Si(100)-p(2×2) + 6.8 H/nm², adsorbed on the bare buckled-dimer surface, 1.18 nm² slab cell; r2SCAN+rVV10 (remark: this method missed its lab check on level shifts); vacuum level offset between the modified and unmodified surfaces (modified minus unmodified), referenced to the bulk-like region of the slab: -0.41 eV
gas-phase reaction Ru(dmp)3 → Ru(dmp)2 + dmp, dmp: 3-dimethylaminopropyl; ωB97M-V//PBE0-D3(BJ) (remark: not checked against measurements); bond dissociation enthalpy (BDE) at 298 K: 205.6 kJ mol⁻¹; Gibbs energy change on reaction at 298 K and 1 bar: 138 kJ mol⁻¹; Gibbs energy change on reaction at 500 K and 1 bar: 92 kJ mol⁻¹; Gibbs energy change on reaction at 700 K and 1 bar: 46 kJ mol⁻¹
reaction MoOCl4(g) + 11/4 SiH3CH3(g) → MoSi2(s) + 3/4 SiCl4(g) + CO(g) + 17/4 H2(g) + 7/4 CH4(g) + HCl(g); r2SCAN+rVV10//rev-vdW-DF2 (remark: this method missed its lab check, putting depositions too far uphill); reaction energy without zero-point or thermal corrections: -1.29 eV; free energy of reaction, ΔG_r, at 200 °C and a partial pressure of 1 bar for each gas: -4.18 eV; free energy of reaction, ΔG_r, at 300 °C and a partial pressure of 1 bar for each gas: -4.71 eV; free energy of reaction, ΔG_r, at 400 °C and a partial pressure of 1 bar for each gas: -5.24 eV
gaseous Ir(OAc)2⁻, singlet, anion of: bis(acetato)iridium; ωB97X-D3(BJ); zero-point vibrational energy (ZPVE): 2.810 eV
gas-phase abstraction MoO2(acac)2 + H → MoO2(CH3C(O)CHC(CH2)O)(acac) + H2, acac: acetylacetonate; PW6B95-D3(BJ)//ωB97X-D3(BJ) (remark: the same calculation in ωB97M-V missed its lab check on transition metals' reaction enthalpies); ΔH_r(T = 298 K): -49.6 kJ mol⁻¹
gas-phase DEA reaction AlCl2(OH) + e⁻ → AlCl(OH) + Cl⁻; CCSD(T)//ωB97X-D3(BJ) (remark: not checked against measurements); 0 K thermochemical limit for the reaction: 1.51 eV
a single Co adatom on Co(0001) with a quarter monolayer of C; RPBE (remark: not checked against measurements; the added element's arrangement is assumed); lowest hopping diffusion barrier: 0.868 eV
oxidation of the In–As bond in the InAs cluster model In(OH)2(H2O)-AsH2 by Cl2 in aqueous solution, with 3 extra water molecules treated explicitly, 1 mol L⁻¹ etchant, oxidation via a multistep mechanism; r2SCAN-D4/SMD//B3LYP-D4 (remark: this method missed its lab check; the change with temperature is unreliable; the metal has fewer neighbors than in many solids, so may react far more easily than its film; the metal may hold too few waters; ωB97M-V's barriers on metals are below measured ones); log10(k_Eyring/s⁻¹) per bond at 80 °C with 1 mol/L etchant: 11.0
amorphous Si3N4 with 4.3×10¹⁴ cm⁻² NH2 and 4.3×10¹⁴ cm⁻² NH, reaction [C8H17O3P]H* + MoCl5 → [C8H17O3P]MoCl4* + HCl at a full inhibitor layer of octylphosphonic acid (bound by OctPO3H2 + NH2* → PC8H18O3* + NH3; 4.3 per nm²), in-plane cell area 1.16 nm²; optB88-vdW//r2SCAN+rVV10 (remark: not checked against measurements; from a constrained structure, not a true saddle; its edge-sharing tetrahedra may be unusually reactive; one patch of a glass that a learned potential made; the products lie above the transition state; the slab has a lower form); apparent activation energy relative to the separated reactants: 1.81 eV
T-phase (P42/nmc) HfO2 (110) film with 6 layers of metal ions and vacuum on both sides, indexed to lattice parameters 3.6, 3.6 and 5.2 Å, clean slab with relaxed in-plane lattice vectors, no symmetry breaking allowed, areas of the bulk-truncated slab; r2SCAN+rVV10 (remark: not checked against measurements; keeps its phase only while its symmetry is held); average bond length of 2-fold coordinated surface O: 2.02 Å; Bader partial charge averaged over surface oxygen atoms bridging 2 cations: -1.27 e; average bond length of 4-fold coordinated surface O: 2.22 Å; Bader partial charge averaged over surface oxygen atoms bridging 4 cations: -1.33 e
AlV2C MAX phase (P63/mmc), (10-11) single crystal, transport along [-12-10], fully diffuse surface scattering (p = 0); r2SCAN + a Boltzmann size-effect model (remark: not checked against measurements; its bulk resistivity comes from a calculation that missed its lab check); line resistivity at 295 K (5 nm CD, aspect ratio 1): 27.0 μΩ-cm; line resistivity at 295 K (10 nm CD, aspect ratio 1): 20.4 μΩ-cm; line resistivity at 295 K (20 nm CD, aspect ratio 1): 17.1 μΩ-cm
a parallel bilayer of HfSe2 on GaSe in AbbA CaB stacking, sites lettered from the bottom, anions in capitals, strained to a common lattice; r2SCAN+rVV10 (remark: not checked against measurements); valence band maximum with respect to the top-side vacuum level, at 0.18 of the Γ→K distance: -5.898 eV; share of the VBM partial charge density in layer 1 from the bottom: 84 %; share of the VBM partial charge density in layer 2 from the bottom: 16 %; conduction band minimum at M relative to the top vacuum level: -4.979 eV; fraction of the CBM state localized on layer 1 from the bottom: 1 %; fraction of the CBM state localized on layer 2 from the bottom: 99 %